harmonic transition-state theory on optB88-vdW//rev-vdW-DF2 run on bond scission step SiH3Cl* → SiH2Cl* + H* on the Ni/Si-terminated (111) facet of NiSi at an initial coverage of 6.9 Cl* per nm², 1.16 nm² of surface per periodic cell (remark: the same calculation in rev-vdW-DF2 missed its lab check on clean surfaces' barriers; any barrier to entering the layer is left out) finished: log10 of the reaction probability per collision from the gas (300 °C, if the layer doesn't block it) = -6.5
r2SCAN on HSE06 geometries run on MgO (Fm-3m), Al on Mg's site next to B on Mg's site, charge +1, spin 1/2, about Cs symmetry, nucleus: Al with 6 O at 1.91 to 2.07 Å, part of the defect, 3.5 Å from the atom with the most spin (remark: the sign means little, as η is near 1) finished: quadrupole coupling eQVzz/h of ²⁷Al = -2.17 MHz
ωB97X-D3(BJ) run on gaseous S(OEt)2⁻, doublet, anion of: diethoxosulfur finished: zero-point energy = 3.778 eV
harmonic transition-state theory on optB88-vdW//rev-vdW-DF2 run on elementary step HCOOH* → HCO* + OH* on the Ru(0001) surface precovered by para-cymene (0.6 per nm²), 1.59 nm² cell, cymene: p-cymene (remark: the same calculation in rev-vdW-DF2 missed its lab check on clean surfaces' barriers; an adsorbed state may be short-lived) finished: log10 of the backward rate constant in s⁻¹ (300 °C, per site at unit coverages) = 5.8
HSE06 on r2SCAN geometries run on single Co interstitial in densified amorphous SiO2, charge state +3, E_F at midgap, averaged over the lowest-energy site of each cell (remark: not checked against measurements; the glass is a bond-switching model; charge or spin leaves the guest in some cells; an electronic state is unsure) finished: solution energy (against a free Co atom) = 3.18 eV
ωB97M-V/SMD//B3LYP-D4 run on aqueous-phase scission of the tungsten–oxygen bond in WO2(OH)-OWO2OH (a molecular model for WO3) by the F⁻ ion, 6 additional explicit waters, etchant concentration 1 mol/L, via initial coordination of the entering group to the metal (remark: this method missed its lab check; the metal has fewer neighbors than in many solids, so may react far more easily than its film; the metal may hold too few waters; ωB97M-V's barriers on metals are below measured ones; forms with a further bridge, which can be much lower, were left out) finished: gas-phase electronic part of the Gibbs energy barrier at 25 °C = 56.8 kJ/mol, continuum solvation part of the Gibbs energy barrier at 25 °C = 0.2 kJ/mol, zero-point part of the Gibbs energy barrier at 25 °C = -8.6 kJ/mol, thermal enthalpy part of the Gibbs energy barrier at 25 °C = -0.1 kJ/mol, entropic (-TΔS) part of the Gibbs energy barrier at 25 °C = -2.4 kJ/mol
HSE06 on r2SCAN geometries run on InGaZnO4 in the amorphous phase, O atom (bonded to 1 In, 1 Ga and 1 Zn; 3.64 Å from the defect) at an O vacancy holding one H (charge -1; as H on metal; the missing O was bonded to 2 Ga and 1 Zn; nearest metals Ga at 1.4 Å, Zn at 1.9 Å, Ga at 2.3 Å, Ga at 3.0 Å and Zn at 3.4 Å) (remark: such values missed their lab check; a learned potential made the glass; it may ionize in a larger cell; metals trap two of the electrons, and in HSE06 such forms are almost never as stable as charge +1) finished: quadrupole coupling C_Q of ¹⁷O = 3.74 MHz
r2SCAN-D4/SMD//B3LYP-D4 run on aqueous-phase Si–N bond breaking by HF in silicon nitride modeled by the Si(OH)3-NHSiH3 cluster, explicit solvation by 2 further H2O, 1 mol dm⁻³ etchant, by an associative mechanism (remark: this method missed its lab check; the change with temperature is unreliable; ωB97M-V's Si-N barriers are far below those from measured etch rates) finished: log10 of the Eyring rate per bond in s⁻¹ (80 °C, 1 mol/L of etchant) = 4.4
r2SCAN+rVV10//rev-vdW-DF2 run on Mo(N(CH3)2)4 adsorbed on Si-terminated tetragonal MoSi2(112) precovered with 6.1 Cl per nm², 1.65 nm² cell (remark: the same calculation in rev-vdW-DF2 missed its lab check on clean surfaces; the surface itself rearranges; includes a transfer of charge that depends on the cell, and is probably overstated; an adsorbed state may be short-lived; the search may have missed a lower arrangement of the layer; may include a further rebuilding of the surface; the clean surface was searched harder than the layer; it binds differently on the clean surface) finished: change in adsorption energy from the clean surface (positive if weaker) = 1.32 eV
optB88-vdW//rev-vdW-DF2 run on surface reaction WOF4_ad → WOF3_ad + F_ad on Si-terminated WSi2(112) (tetragonal phase) in the presence of 6.4 coadsorbed Cl per nm², 1.24 nm² of surface per periodic cell (remark: the same calculation in rev-vdW-DF2 missed its lab check on clean surfaces' barriers; the surface itself rearranges; the layer has a lower arrangement that the search missed; may include a further rebuilding of the surface) finished: activation barrier from the adsorbed reactant = 0.71 eV
r2SCAN ΔSCF on r2SCAN+rVV10 geometries run on Si(100)-(2×1), with one OH and one H on each dimer, and every OH on the same side of the row, N atom (bonded to 2 C and Ta; N-C 1.45 Å, N-Ta 2.06 Å; one of 4 alike) of intact adsorbed Ta(NMe2)5, coverage 0.85 per nm² (remark: not checked against measurements; the surface is metastable, as it has a lower form) finished: core-level N 1s binding-energy shift (relative to N bonded to 2 C and Ta in gaseous Ta(NMe2)5, a mean over 5 such atoms) = -0.93 eV, initial-state part of the N 1s shift (relative to N bonded to 2 C and Ta in gaseous Ta(NMe2)5, a mean over 5 such atoms) = 0.15 eV, final-state (screening) part of the N 1s shift (relative to N bonded to 2 C and Ta in gaseous Ta(NMe2)5, a mean over 5 such atoms) = -1.08 eV
ωB97M-V//ωB97X-D3(BJ) run on the gas-phase dissociative electron attachment e⁻ + LaH(OiPr)2 → La(OiPr)2 + H⁻ (remark: not checked against measurements) finished: thermochemical threshold energy at 0 K = 2.12 eV